First-principles data

intermetallic TaRu$_{2}$Be (Fm$\bar{3}$m)
functional: r2SCAN
bulk modulus K: 251 GPa

intermetallic ZrAl$_{3}$ (P4/mmm)
functional: r2SCAN
bulk modulus K: 110 GPa